Crystal	Space group	Method	Remark	Mixing energy relative to CdCN2 and ZnCN2 in the R-3m structure [meV/atom]
Zn3CdC4N8	R-3m	AM05	doubtful: it includes the strain energy of another functional's geometry	14.95